Si substituting for Co at the coincidence interface of B20 CoSi(001) with Ti-terminated TiN(111), antisite areal density 1/1.15 nm⁻², 6:15 coincidence-site supercell, twisted by 0°, with 1.5% and -2.4% strain on TiN
functional: RPBE
remark: not checked against measurements; an idealized interface, with no sites tried inside the TiN; the interface was relaxed in a higher electronic state
E_seg at the most stable segregation site, relative to a substitutional site in bulk CoSi (negative if bound): -1.98 eV

P replacing Co at the commensurate interface of B20 CoSi(001) with O-terminated α-quartz SiO2(0001), substituting on the most open Co site, one solute atom per 1.54 nm², matched at 8:7 surface cells, rotated by 0°, SiO2 strained by 2.9% and 1.8%
functional: r2SCAN
remark: not checked against measurements; an idealized interface, with no sites tried inside the SiO2; the partner has distorted; the host has moments that may be an artifact; the interface was relaxed in a higher electronic state
segregation energy E_seg (zero: solute substituting in bulk CoSi, negative: bound): -3.81 eV

Cl substituting for Si at the coincidence interface of B20 CoSi(001) with Ta-terminated WC-type TaN(0001), solute on the most compressed Si site, one per 1.54 nm², 8:21 cell match, 0° rotation, TaN strain -0.5% and -1.5%
functional: r2SCAN
remark: not checked against measurements; an idealized interface, with no sites tried inside the TaN; the host has moments that may be an artifact; the interface was relaxed in a higher electronic state
segregation energy E_seg (zero: solute substituting in bulk CoSi, negative: bound): -0.52 eV